Computed values

With transition-state theory with Eckart tunneling on r²SCAN-D4//ωB97X-D3(BJ), we obtain for gas-phase ligand exchange between PtCl2(CO)2 and Al(C2H5)3 to form Pt(C2H5)Cl(CO)2 and Al(C2H5)2Cl (remark: not checked against measurements; overstated, as the saddle lies below the reactants) a log10 k at 100 °C (high-pressure limit, k in cm³ molecule⁻¹ s⁻¹) of -15.1, a log10 k at 200 °C (high-pressure limit, k in cm³ molecule⁻¹ s⁻¹) of -15.4, a log10 k at 300 °C (high-pressure limit, k in cm³ molecule⁻¹ s⁻¹) of -15.5 and a log10 k at 400 °C (high-pressure limit, k in cm³ molecule⁻¹ s⁻¹) of -15.6.
Calculations on the gas-phase formation of B(OCH<sub>3</sub>)<sub>3</sub> and CH<sub>4</sub> from B(CH<sub>3</sub>)(OCH<sub>3</sub>)<sub>2</sub> and CH<sub>3</sub>OH by protonolysis with transition-state theory with Eckart tunneling on CCSD(T)//ωB97X-D3(BJ) (remark: the same calculation in ωB97M-V missed its lab check on rates) yield a log10 k at 100 °C (high-pressure limit, k in cm³ molecule⁻¹ s⁻¹) of -34.4, a log10 k at 200 °C (high-pressure limit, k in cm³ molecule⁻¹ s⁻¹) of -30.4, a log10 k at 300 °C (high-pressure limit, k in cm³ molecule⁻¹ s⁻¹) of -27.7 and a log10 k at 400 °C (high-pressure limit, k in cm³ molecule⁻¹ s⁻¹) of -25.7.
Calculations on the formation of V(SiH<sub>3</sub>O)(SiH<sub>3</sub>)Cl<sub>3</sub> from VOCl<sub>3</sub> and Si<sub>2</sub>H<sub>6</sub> via gas-phase addition with transition-state theory with Eckart tunneling on PBE0-D3(BJ)//ωB97X-D3(BJ) (remark: not checked against measurements; may be far slower at low pressure) yield a log10 k at 100 °C (high-pressure limit, k in cm³ molecule⁻¹ s⁻¹) of -30.7, a log10 k at 200 °C (high-pressure limit, k in cm³ molecule⁻¹ s⁻¹) of -27.4, a log10 k at 300 °C (high-pressure limit, k in cm³ molecule⁻¹ s⁻¹) of -25.2 and a log10 k at 400 °C (high-pressure limit, k in cm³ molecule⁻¹ s⁻¹) of -23.6.
With transition-state theory with Eckart tunneling on CCSD(T)//ωB97X-D3(BJ), we obtain for the gas-phase formation of SnCl<sub>2</sub>I<sub>2</sub> and HCl from SnCl<sub>3</sub>I and HI by protonolysis (remark: the same calculation in ωB97M-V missed its lab check on rates; its basis overbinds saddles with such heavy atoms, so the barrier is probably too low) a log10 k at 100 °C (high-pressure limit, k in cm³ molecule⁻¹ s⁻¹) of -24.2, a log10 k at 200 °C (high-pressure limit, k in cm³ molecule⁻¹ s⁻¹) of -21.9, a log10 k at 300 °C (high-pressure limit, k in cm³ molecule⁻¹ s⁻¹) of -20.3 and a log10 k at 400 °C (high-pressure limit, k in cm³ molecule⁻¹ s⁻¹) of -19.2.
Calculations on gas-phase ligand exchange between RhCl3 and BBr3 to form RhBrCl2 and BBr2Cl with transition-state theory with Eckart tunneling on r²SCAN-D4//ωB97X-D3(BJ) (remark: not checked against measurements; in ωB97M-V at 300 °C it's limited by collisions, so only an upper bound; a ground state's spin is unsure; a lower saddle may exist; overstated, as the saddle lies below the reactants) yield a log10 k at 100 °C (high-pressure limit, k in cm³ molecule⁻¹ s⁻¹) of -9.7, a log10 k at 200 °C (high-pressure limit, k in cm³ molecule⁻¹ s⁻¹) of -9.6, a log10 k at 300 °C (high-pressure limit, k in cm³ molecule⁻¹ s⁻¹) of -9.6 and a log10 k at 400 °C (high-pressure limit, k in cm³ molecule⁻¹ s⁻¹) of -9.8.
With transition-state theory with Eckart tunneling on ωB97M-V//ωB97X-D3(BJ), we obtain for the gas-phase protolysis SiCl4 + CH3C(O)OH → SiCl3OC(CH3)(O) + HCl (remark: this method missed its lab check on rates; part of the path wasn't followed, so the barrier may be higher) a log10 k at 100 °C (high-pressure limit, k in cm³ molecule⁻¹ s⁻¹) of -23.3, a log10 k at 200 °C (high-pressure limit, k in cm³ molecule⁻¹ s⁻¹) of -21.5, a log10 k at 300 °C (high-pressure limit, k in cm³ molecule⁻¹ s⁻¹) of -20.3 and a log10 k at 400 °C (high-pressure limit, k in cm³ molecule⁻¹ s⁻¹) of -19.5.
With transition-state theory with Eckart tunneling on PW6B95-D3(BJ)//ωB97X-D3(BJ), we obtain for the metathesis reaction NbHF<sub>4</sub> + SiH<sub>4</sub> → NbH<sub>2</sub>F<sub>3</sub> + SiH<sub>3</sub>F in the gas phase (remark: not checked against measurements) a log10 k at 100 °C (high-pressure limit, k in cm³ molecule⁻¹ s⁻¹) of -23.4, a log10 k at 200 °C (high-pressure limit, k in cm³ molecule⁻¹ s⁻¹) of -21.2, a log10 k at 300 °C (high-pressure limit, k in cm³ molecule⁻¹ s⁻¹) of -19.8 and a log10 k at 400 °C (high-pressure limit, k in cm³ molecule⁻¹ s⁻¹) of -18.8.
With transition-state theory with Eckart tunneling on PW6B95-D3(BJ)//ωB97X-D3(BJ), we obtain for the gas-phase protolysis Rh(CH2CHCHCH2)Cp + CH3C(O)OH → Rh(CH2CHCHCH2)(CH3C(O)O) + CpH (remark: the same calculation in ωB97M-V missed its lab check on rates) a log10 k at 100 °C (high-pressure limit, k in cm³ molecule⁻¹ s⁻¹) of -32.1, a log10 k at 200 °C (high-pressure limit, k in cm³ molecule⁻¹ s⁻¹) of -28.6, a log10 k at 300 °C (high-pressure limit, k in cm³ molecule⁻¹ s⁻¹) of -26.2 and a log10 k at 400 °C (high-pressure limit, k in cm³ molecule⁻¹ s⁻¹) of -24.6.
With transition-state theory with Eckart tunneling on PBE0-D3(BJ)//ωB97X-D3(BJ), we obtain for the metathesis reaction GeCl<sub>3</sub>CH<sub>3</sub> + Al(CH<sub>3</sub>)<sub>3</sub> → GeCl<sub>2</sub>(CH<sub>3</sub>)<sub>2</sub> + Al(CH<sub>3</sub>)<sub>2</sub>Cl in the gas phase (remark: not checked against measurements) a log10 k at 100 °C (high-pressure limit, k in cm³ molecule⁻¹ s⁻¹) of -22.6, a log10 k at 200 °C (high-pressure limit, k in cm³ molecule⁻¹ s⁻¹) of -21.1, a log10 k at 300 °C (high-pressure limit, k in cm³ molecule⁻¹ s⁻¹) of -20.1 and a log10 k at 400 °C (high-pressure limit, k in cm³ molecule⁻¹ s⁻¹) of -19.4.
Calculations on the gas-phase reaction Mo(cyclo[CH2CHCHCHCHCHCH])(CO)2 + Si(OH)(OSiH3)3 → MoH(OSi(OSiH3)3)(cyclo[CH2CHCHCHCHCHCH])(CO)2 (second reactant: a molecular model of a lone silanol; surface modeled: silica) with transition-state theory with Eckart tunneling on ωB97M-V//ωB97X-D3(BJ) (remark: not checked against measurements; overstated, as the saddle lies below the reactants) yield a log10 k at 100 °C (high-pressure limit, k in cm³ molecule⁻¹ s⁻¹) of -16.5, a log10 k at 200 °C (high-pressure limit, k in cm³ molecule⁻¹ s⁻¹) of -16.6, a log10 k at 300 °C (high-pressure limit, k in cm³ molecule⁻¹ s⁻¹) of -16.7 and a log10 k at 400 °C (high-pressure limit, k in cm³ molecule⁻¹ s⁻¹) of -16.7.
With transition-state theory with Eckart tunneling on r²SCAN-D4//ωB97X-D3(BJ), we obtain for the gas-phase formation of Pt(NH<sub>2</sub>)<sub>2</sub>(CO)<sub>2</sub> and CH<sub>4</sub> from Pt(CH<sub>3</sub>)(NH<sub>2</sub>)(CO)<sub>2</sub> and NH<sub>3</sub> by protonolysis (remark: the same calculation in ωB97M-V missed its lab check on rates) a log10 k at 100 °C (high-pressure limit, k in cm³ molecule⁻¹ s⁻¹) of -39.3, a log10 k at 200 °C (high-pressure limit, k in cm³ molecule⁻¹ s⁻¹) of -34.0, a log10 k at 300 °C (high-pressure limit, k in cm³ molecule⁻¹ s⁻¹) of -30.4 and a log10 k at 400 °C (high-pressure limit, k in cm³ molecule⁻¹ s⁻¹) of -27.9.
Calculations on the gas-phase oxidative addition Rh(C<sub>2</sub>H<sub>4</sub>)<sub>2</sub>(acac) + SiH<sub>2</sub>Cl<sub>2</sub> → RhH(SiHCl<sub>2</sub>)(C<sub>2</sub>H<sub>4</sub>)<sub>2</sub>(acac) (acac: acetylacetonate) with transition-state theory with Eckart tunneling on PBE0-D3(BJ)//ωB97X-D3(BJ) (remark: the same calculation in ωB97M-V missed its lab check on rates; may be far slower at low pressure) yield a log10 k at 100 °C (high-pressure limit, k in cm³ molecule⁻¹ s⁻¹) of -16.4, a log10 k at 200 °C (high-pressure limit, k in cm³ molecule⁻¹ s⁻¹) of -16.2, a log10 k at 300 °C (high-pressure limit, k in cm³ molecule⁻¹ s⁻¹) of -16.1 and a log10 k at 400 °C (high-pressure limit, k in cm³ molecule⁻¹ s⁻¹) of -16.0.
With transition-state theory with Eckart tunneling on PW6B95-D3(BJ)//ωB97X-D3(BJ), we obtain for the gas-phase formation of Pt(CH<sub>3</sub>O)F<sub>5</sub> and HF from PtF<sub>6</sub> and CH<sub>3</sub>OH by protonolysis (remark: the same calculation in ωB97M-V missed its lab check on rates; in ωB97M-V at 300 °C it's limited by collisions, so only an upper bound; overstated, as the saddle lies below the reactants; strong spin-orbit coupling is left out) a log10 k at 100 °C (high-pressure limit, k in cm³ molecule⁻¹ s⁻¹) of -9.4, a log10 k at 200 °C (high-pressure limit, k in cm³ molecule⁻¹ s⁻¹) of -9.3, a log10 k at 300 °C (high-pressure limit, k in cm³ molecule⁻¹ s⁻¹) of -9.3 and a log10 k at 400 °C (high-pressure limit, k in cm³ molecule⁻¹ s⁻¹) of -9.4.
Calculations on the gas-phase reaction Ru(CH<sub>2</sub>CHCH<sub>2</sub>)<sub>2</sub>(COD) + Al(CH<sub>3</sub>)<sub>3</sub> → Ru(CH<sub>2</sub>CHCH<sub>2</sub>)(CH<sub>3</sub>)(COD) + Al(CH<sub>2</sub>CHCH<sub>2</sub>)(CH<sub>3</sub>)<sub>2</sub> (cod: 1,5-cyclooctadiene) with transition-state theory with Eckart tunneling on PBE0-D3(BJ)//ωB97X-D3(BJ) (remark: not checked against measurements; part of the path wasn't followed, so the barrier may be higher) yield a log10 k at 100 °C (high-pressure limit, k in cm³ molecule⁻¹ s⁻¹) of -31.3, a log10 k at 200 °C (high-pressure limit, k in cm³ molecule⁻¹ s⁻¹) of -28.1, a log10 k at 300 °C (high-pressure limit, k in cm³ molecule⁻¹ s⁻¹) of -25.9 and a log10 k at 400 °C (high-pressure limit, k in cm³ molecule⁻¹ s⁻¹) of -24.4.
With transition-state theory with Eckart tunneling on PW6B95-D3(BJ)//ωB97X-D3(BJ), we obtain for the gas-phase reaction Si(CH3)3(OCH3) + SiCl(OSiH3)3 → SiCl(CH3)3 + Si(OCH3)(OSiH3)3 (second reactant: a molecular model of a chloride; surface modeled: silica) (remark: not checked against measurements; part of the path wasn't followed, so the barrier may be higher; a lower saddle may exist) a log10 k at 100 °C (high-pressure limit, k in cm³ molecule⁻¹ s⁻¹) of -30.8, a log10 k at 200 °C (high-pressure limit, k in cm³ molecule⁻¹ s⁻¹) of -27.9, a log10 k at 300 °C (high-pressure limit, k in cm³ molecule⁻¹ s⁻¹) of -25.9 and a log10 k at 400 °C (high-pressure limit, k in cm³ molecule⁻¹ s⁻¹) of -24.5.
Calculations on the gas-phase abstraction Cu(hfac)(vtms) + H → Cu(Si(CH2)(CH3)2(CHCH2))(hfac) + H2 (hfac: hexafluoroacetylacetonate, vtms: vinyltrimethylsilane, SiC5H12) with transition-state theory with Eckart tunneling on ωB97M-V//ωB97X-D3(BJ) (remark: not checked against measurements) yield a log10 k at 100 °C (high-pressure limit, k in cm³ molecule⁻¹ s⁻¹) of -15.8, a log10 k at 200 °C (high-pressure limit, k in cm³ molecule⁻¹ s⁻¹) of -14.7, a log10 k at 300 °C (high-pressure limit, k in cm³ molecule⁻¹ s⁻¹) of -14.0 and a log10 k at 400 °C (high-pressure limit, k in cm³ molecule⁻¹ s⁻¹) of -13.5.
With transition-state theory with Eckart tunneling on PW6B95-D3(BJ)//ωB97X-D3(BJ), we obtain for the gas-phase formation of Ti(PH<sub>2</sub>)Br<sub>3</sub> and HBr from TiBr<sub>4</sub> and PH<sub>3</sub> by protonolysis (remark: the same calculation in ωB97M-V missed its lab check on rates) a log10 k at 100 °C (high-pressure limit, k in cm³ molecule⁻¹ s⁻¹) of -33.0, a log10 k at 200 °C (high-pressure limit, k in cm³ molecule⁻¹ s⁻¹) of -28.6, a log10 k at 300 °C (high-pressure limit, k in cm³ molecule⁻¹ s⁻¹) of -25.8 and a log10 k at 400 °C (high-pressure limit, k in cm³ molecule⁻¹ s⁻¹) of -23.7.
Calculations on the vapor-phase conversion of GeCl<sub>4</sub> and GeH<sub>3</sub> into GeCl<sub>3</sub> and GeH<sub>3</sub>Cl by an abstraction mechanism with transition-state theory with Eckart tunneling on ωB97M-V//ωB97X-D3(BJ) yield a log10 k at 100 °C (high-pressure limit, k in cm³ molecule⁻¹ s⁻¹) of -17.6, a log10 k at 200 °C (high-pressure limit, k in cm³ molecule⁻¹ s⁻¹) of -16.5, a log10 k at 300 °C (high-pressure limit, k in cm³ molecule⁻¹ s⁻¹) of -15.8 and a log10 k at 400 °C (high-pressure limit, k in cm³ molecule⁻¹ s⁻¹) of -15.3.
Calculations on the vapor-phase conversion of Ta(CH<sub>3</sub>)<sub>3</sub>Cl<sub>2</sub> and CH<sub>3</sub> into Ta(CH<sub>3</sub>)<sub>3</sub>Cl and CH<sub>3</sub>Cl by an abstraction mechanism with transition-state theory with Eckart tunneling on PW6B95-D3(BJ)//ωB97X-D3(BJ) (remark: not checked against measurements; strong spin-orbit coupling is left out) yield a log10 k at 100 °C (high-pressure limit, k in cm³ molecule⁻¹ s⁻¹) of -22.4, a log10 k at 200 °C (high-pressure limit, k in cm³ molecule⁻¹ s⁻¹) of -20.3, a log10 k at 300 °C (high-pressure limit, k in cm³ molecule⁻¹ s⁻¹) of -18.8 and a log10 k at 400 °C (high-pressure limit, k in cm³ molecule⁻¹ s⁻¹) of -17.8.
Calculations on the vapor-phase conversion of Al(C<sub>2</sub>H<sub>5</sub>)<sub>3</sub> and CF<sub>3</sub> into Al(C<sub>2</sub>H<sub>4</sub>)(C<sub>2</sub>H<sub>5</sub>)<sub>2</sub> and CHF<sub>3</sub> by an abstraction mechanism with transition-state theory with Eckart tunneling on PW6B95-D3(BJ)//ωB97X-D3(BJ) yield a log10 k at 100 °C (high-pressure limit, k in cm³ molecule⁻¹ s⁻¹) of -15.9, a log10 k at 200 °C (high-pressure limit, k in cm³ molecule⁻¹ s⁻¹) of -15.7, a log10 k at 300 °C (high-pressure limit, k in cm³ molecule⁻¹ s⁻¹) of -15.5 and a log10 k at 400 °C (high-pressure limit, k in cm³ molecule⁻¹ s⁻¹) of -15.3.
With transition-state theory with Eckart tunneling on PBE0-D3(BJ)//ωB97X-D3(BJ), we obtain for the gas-phase oxidative addition Pt(CH3)2(cod) + H2S → PtH(CH3)2(cod)(SH) (cod: 1,5-cyclooctadiene) (remark: the same calculation in ωB97M-V missed its lab check on rates; part of the path wasn't followed, so the barrier may be higher; may be far slower at low pressure) a log10 k at 100 °C (high-pressure limit, k in cm³ molecule⁻¹ s⁻¹) of -26.1, a log10 k at 200 °C (high-pressure limit, k in cm³ molecule⁻¹ s⁻¹) of -23.5, a log10 k at 300 °C (high-pressure limit, k in cm³ molecule⁻¹ s⁻¹) of -21.7 and a log10 k at 400 °C (high-pressure limit, k in cm³ molecule⁻¹ s⁻¹) of -20.5.
With transition-state theory with Eckart tunneling on PW6B95-D3(BJ)//ωB97X-D3(BJ), we obtain for the gas-phase protolysis MoCp2Cl2 + N2H4 → Mo(NH2NH)Cp2Cl + HCl (remark: the same calculation in ωB97M-V missed its lab check on rates) a log10 k at 100 °C (high-pressure limit, k in cm³ molecule⁻¹ s⁻¹) of -28.1, a log10 k at 200 °C (high-pressure limit, k in cm³ molecule⁻¹ s⁻¹) of -25.4, a log10 k at 300 °C (high-pressure limit, k in cm³ molecule⁻¹ s⁻¹) of -23.5 and a log10 k at 400 °C (high-pressure limit, k in cm³ molecule⁻¹ s⁻¹) of -22.2.
Calculations on the gas-phase abstraction Ga(CH3)3 + O → Ga(CH2)(CH3)2 + OH with transition-state theory with Eckart tunneling on CCSD(T)//ωB97X-D3(BJ) (remark: this method's rates of abstraction were about tenfold off measurements; in ωB97M-V at 300 °C it's limited by collisions, so only an upper bound; overstated, as the saddle lies below the reactants; the pair may be trapped as a complex; its basis overbinds saddles with such heavy atoms, so the barrier is probably too low) yield a log10 k at 100 °C (high-pressure limit, k in cm³ molecule⁻¹ s⁻¹) of -9.2, a log10 k at 200 °C (high-pressure limit, k in cm³ molecule⁻¹ s⁻¹) of -9.2, a log10 k at 300 °C (high-pressure limit, k in cm³ molecule⁻¹ s⁻¹) of -9.1 and a log10 k at 400 °C (high-pressure limit, k in cm³ molecule⁻¹ s⁻¹) of -9.1.
Calculations on the gas-phase protolysis Pt(CH3)(NH2)2Cp + NH3 → Pt(NH2)3Cp + CH4 with transition-state theory with Eckart tunneling on r²SCAN-D4//ωB97X-D3(BJ) (remark: the same calculation in ωB97M-V missed its lab check on rates) yield a log10 k at 100 °C (high-pressure limit, k in cm³ molecule⁻¹ s⁻¹) of -34.6, a log10 k at 200 °C (high-pressure limit, k in cm³ molecule⁻¹ s⁻¹) of -30.3, a log10 k at 300 °C (high-pressure limit, k in cm³ molecule⁻¹ s⁻¹) of -27.4 and a log10 k at 400 °C (high-pressure limit, k in cm³ molecule⁻¹ s⁻¹) of -25.3.
With transition-state theory with Eckart tunneling on r²SCAN-D4//ωB97X-D3(BJ), we obtain for the vapor-phase conversion of GeCl<sub>2</sub> and SiCl<sub>3</sub> into GeCl and SiCl<sub>4</sub> by an abstraction mechanism (remark: overstated, as the saddle lies below the reactants) a log10 k at 100 °C (high-pressure limit, k in cm³ molecule⁻¹ s⁻¹) of -10.8, a log10 k at 200 °C (high-pressure limit, k in cm³ molecule⁻¹ s⁻¹) of -11.7, a log10 k at 300 °C (high-pressure limit, k in cm³ molecule⁻¹ s⁻¹) of -12.3 and a log10 k at 400 °C (high-pressure limit, k in cm³ molecule⁻¹ s⁻¹) of -12.6.
With transition-state theory with Eckart tunneling on ωB97M-V//ωB97X-D3(BJ), we obtain for the gas-phase oxidative addition Rh(EtCp)(CO) + CH3CH2I → Rh(C2H5)(EtCp)I(CO) (remark: this method missed its lab check on rates; overstated, as the saddle lies below the reactants; may be far slower at low pressure; backside and radical paths weren't searched) a log10 k at 100 °C (high-pressure limit, k in cm³ molecule⁻¹ s⁻¹) of -14.6, a log10 k at 200 °C (high-pressure limit, k in cm³ molecule⁻¹ s⁻¹) of -14.8, a log10 k at 300 °C (high-pressure limit, k in cm³ molecule⁻¹ s⁻¹) of -15.0 and a log10 k at 400 °C (high-pressure limit, k in cm³ molecule⁻¹ s⁻¹) of -15.1.
Calculations on the gas-phase reaction WCl5 + cyclo[OSiH2OSiH2OSiH2OSiH2] → W(OSiH2OSiH2OSiH2OSiH2Cl)Cl4 (second reactant: a molecular model of a siloxane ring of four Si; surface modeled: silica) with transition-state theory with Eckart tunneling on PW6B95-D3(BJ)//ωB97X-D3(BJ) (ωB97X-V for some structures) (remark: not checked against measurements; strong spin-orbit coupling is left out) yield a log10 k at 100 °C (high-pressure limit, k in cm³ molecule⁻¹ s⁻¹) of -19.0, a log10 k at 200 °C (high-pressure limit, k in cm³ molecule⁻¹ s⁻¹) of -18.4, a log10 k at 300 °C (high-pressure limit, k in cm³ molecule⁻¹ s⁻¹) of -17.9 and a log10 k at 400 °C (high-pressure limit, k in cm³ molecule⁻¹ s⁻¹) of -17.5.
Calculations on the gas-phase addition Mo((CH3)3CN)2Cl2 + CH3OH → Mo((CH3)3CNH)((CH3)3CN)(CH3O)Cl2 with transition-state theory with Eckart tunneling on PBE0-D3(BJ)//ωB97X-D3(BJ) (remark: not checked against measurements; may be far slower at low pressure) yield a log10 k at 100 °C (high-pressure limit, k in cm³ molecule⁻¹ s⁻¹) of -20.1, a log10 k at 200 °C (high-pressure limit, k in cm³ molecule⁻¹ s⁻¹) of -19.1, a log10 k at 300 °C (high-pressure limit, k in cm³ molecule⁻¹ s⁻¹) of -18.4 and a log10 k at 400 °C (high-pressure limit, k in cm³ molecule⁻¹ s⁻¹) of -17.9.
Calculations on the gas-phase abstraction Pt(MeCp)(CH3)3 + O → Pt(cyclo[C(CH2)CHCHCHCH])(CH3)3 + OH with transition-state theory with Eckart tunneling on ωB97M-V//ωB97X-D3(BJ) (remark: not checked against measurements) yield a log10 k at 100 °C (high-pressure limit, k in cm³ molecule⁻¹ s⁻¹) of -14.2, a log10 k at 200 °C (high-pressure limit, k in cm³ molecule⁻¹ s⁻¹) of -13.9, a log10 k at 300 °C (high-pressure limit, k in cm³ molecule⁻¹ s⁻¹) of -13.6 and a log10 k at 400 °C (high-pressure limit, k in cm³ molecule⁻¹ s⁻¹) of -13.3.
With transition-state theory with Eckart tunneling on PW6B95-D3(BJ)//ωB97X-D3(BJ), we obtain for the vapor-phase conversion of Zn(CH<sub>3</sub>)<sub>2</sub> and NH<sub>2</sub> into Zn(CH<sub>2</sub>)(CH<sub>3</sub>) and NH<sub>3</sub> by an abstraction mechanism a log10 k at 100 °C (high-pressure limit, k in cm³ molecule⁻¹ s⁻¹) of -15.3, a log10 k at 200 °C (high-pressure limit, k in cm³ molecule⁻¹ s⁻¹) of -14.8, a log10 k at 300 °C (high-pressure limit, k in cm³ molecule⁻¹ s⁻¹) of -14.4 and a log10 k at 400 °C (high-pressure limit, k in cm³ molecule⁻¹ s⁻¹) of -14.1.
With transition-state theory with Eckart tunneling on PBE0-D3(BJ)//ωB97X-D3(BJ), we obtain for the protolysis reaction SnCl4(g) + (CH3)2NNH2(g) → Sn(CH3N(CH3)NH)Cl3(g) + HCl(g) (remark: the same calculation in ωB97M-V missed its lab check on rates) a log10 k at 100 °C (high-pressure limit, k in cm³ molecule⁻¹ s⁻¹) of -20.5, a log10 k at 200 °C (high-pressure limit, k in cm³ molecule⁻¹ s⁻¹) of -19.3, a log10 k at 300 °C (high-pressure limit, k in cm³ molecule⁻¹ s⁻¹) of -18.5 and a log10 k at 400 °C (high-pressure limit, k in cm³ molecule⁻¹ s⁻¹) of -17.9.
With transition-state theory with Eckart tunneling on PBE0-D3(BJ)//ωB97X-D3(BJ), we obtain for the protonolysis reaction TiI4(g) + HBr(g) → TiBrI3(g) + HI(g) (remark: the same calculation in ωB97M-V missed its lab check on rates) a log10 k at 100 °C (high-pressure limit, k in cm³ molecule⁻¹ s⁻¹) of -17.7, a log10 k at 200 °C (high-pressure limit, k in cm³ molecule⁻¹ s⁻¹) of -16.5, a log10 k at 300 °C (high-pressure limit, k in cm³ molecule⁻¹ s⁻¹) of -15.6 and a log10 k at 400 °C (high-pressure limit, k in cm³ molecule⁻¹ s⁻¹) of -15.0.